First-principles data

C27H28AsI2PPd (space group P1, #1) by r2SCAN+rVV10 => P 3p orbital occupancy per atom 2.8, H 1s orbital occupancy per atom 0.7, DOS-weighted average of E − E_VBM over occupied H 1s states -5.76 eV, I 5p orbital occupancy per atom 5.5, DOS-weighted average of E − E_VBM over occupied I 5p states -1.01 eV
Zn5Au4Pd (space group P4/mmm, #123) by r²SCAN => bare Drude plasma energy 8.56 eV, smallest principal Drude plasma energy ħω_p 7.69 eV, lowest plasmon excitation energy 11.75 eV, Q_LSP (−ε′/ε″) at 633 nm 2.5, absorptance averaged over the solar spectrum in the opaque limit 18 %, daylight transmittance of a 10 nm film 40 %
Pu2KBr5 (space group Immm, #71) by r2SCAN+rVV10 => valence-band separation E_v1 − E_v2 within the VBM spin channel 0.00 eV
TaOBrCl2 (space group C2/m, #12) by r2SCAN+rVV10 => electron DOS mass m_de 3.1 mₑ, CB effective density of states at 300 K 1.3e+20 cm^-3, ΔE to next CB 0.03 eV, effective mass (holes) 5.8 mₑ, density of states effective mass of holes 9.4 mₑ, hole effective density of states (Nv) at 300 K 7.2e+20 cm^-3
Co2BiBP2O10 (space group P2_1/m, #11) by r2SCAN+U shifted to the HSE06 gap => static index of refraction (electronic only) 1.84, electronic dielectric constant 3.38, optical constant n at 589 nm 1.86, Δn (long-wavelength limit) 0.017, optical anisotropy Δn (589 nm) 0.020, reciprocal dispersive power 48
C16H16O2 (space group P2_1/c, #14) by r2SCAN+rVV10 => electron DOS mass m_de 6.1 mₑ, CB effective density of states at 300 K 3.8e+20 cm^-3, ΔE to next CB 0.00 eV, effective mass (holes) 9.1 mₑ, density of states effective mass of holes 8.0 mₑ, hole effective density of states (Nv) at 300 K 5.6e+20 cm^-3
Rh5Ru3 (space group Pmm2, #25) by r²SCAN => Ru–Ru nearest-neighbor distance 2.63 Å, shortest Ru–Rh bond length 2.65 Å, Rh–Rh nearest-neighbor distance 2.66 Å
Mn4O7F (space group C2, #5) by r2SCAN+U => m(F) 0.04 μB
MgLa2N2Cl2 (space group I4/mmm, #139) by r2SCAN shifted to the HSE06 gap => refractive index perpendicular to the c axis at 589 nm 2.42, refractive index n_c at 589 nm 2.49
Nb3MoMn2 (space group P4/mmm) by r²SCAN => average net Bader charge per Nb atom 0.54 e, average net Bader charge per Mo atom -0.64 e, average net Bader charge per Mn atom -0.48 e
P2TeS6 (space group R3, #146) by r2SCAN+rVV10 => bulk modulus K 22 GPa
VCl3 (space group P-1, #2) by r2SCAN+U+rVV10 => effective mass of holes in a direction inclined at 5° to [1−10] 4.2 mₑ, hole effective mass at 19 degrees from the direction perpendicular to the ab plane 9.8 mₑ
YPb2 (space group Cmcm) by r²SCAN => volume-normalised absorption cross-section of a small spherical particle in water over 400–700 nm 17 μm²/μm³, volume-normalised absorption cross-section of a small spherical particle in water over 700–1350 nm 4.5 μm²/μm³
InSc4N2S (space group P-6m2, #187) by r²SCAN => modulus of the nitrogen nuclear quadrupole coupling e²Qq/h 0.080 MHz, highest zero-field quadrupole resonance frequency of the N nuclei 0.060 MHz, zz component of the S electric-field-gradient tensor in its principal axis system 3.44 ×10²¹ V/m², quadrupole asymmetry parameter for sulfur 0.00, modulus of the sulfur nuclear quadrupole coupling e²Qq/h 5.78 MHz, highest zero-field quadrupole resonance frequency of the S nuclei 2.89 MHz
YLaO3 (space group C2, #5) by r²SCAN => stiffness coefficient c44 57.5 GPa, stiffness coefficient c55 43.0 GPa, stiffness coefficient c66 57.1 GPa, stiffness coefficient c15 1.1 GPa, stiffness coefficient c25 0.6 GPa, stiffness coefficient c35 1.1 GPa
Mg2CaSb2 (space group P-3m1, #164) by r2SCAN+rVV10 => mean atoms-in-molecules (AIM) basin volume for Ca 15.3 Å³, mean atoms-in-molecules (AIM) basin volume for Mg 7.5 Å³, mean atoms-in-molecules (AIM) basin volume for Sb 55.2 Å³
PtLa3Ge2 (space group Pnma, #62) by r²SCAN => La 5d partial density of states at the Fermi level per eV per La atom 0.42, La 4f partial density of states at the Fermi level per eV per La atom 0.045, Pt 5d partial density of states at the Fermi level per eV per Pt atom 0.089, Ge 4s partial density of states at the Fermi level per eV per Ge atom 0.008, Ge 4p partial density of states at the Fermi level per eV per Ge atom 0.18
Pt4Ni4Mo (space group I4/mmm, #139) by r²SCAN => formation energy from the elements -0.09 eV atom⁻¹
Sn2Ru2La (space group I4/mmm, #139) by r²SCAN => g(E_F) 0.47 per eV per atom
Zn2KCs3Cl8 (space group P-3m1, #164) by r2SCAN+rVV10 => Cs 5p orbital occupancy per atom 6.0, DOS-weighted average of E − E_VBM over occupied Cs 5p states -6.09 eV, K 3p orbital occupancy per atom 6.0, DOS-weighted average of E − E_VBM over occupied K 3p states -11.22 eV, Zn 3d orbital occupancy per atom 10, DOS-weighted average of E − E_VBM over occupied Zn 3d states -4.61 eV
ScCrNbO6 (space group P-31c) by r2SCAN+U => ⟨μ_spin(Cr)⟩ including induced moments 2 μB
Ca2PdPt3Al4 (space group P-4m2) by r²SCAN => g(E_F) 0.44 per eV per atom
BiK2CsCl6 (space group C2/c, #15) by r2SCAN+rVV10 => formation energy from the elements -1.95 eV atom⁻¹
Ba5As3O12S (space group P2_1/m, #11) by r²SCAN => hole effective mass along [010] 0.63 mₑ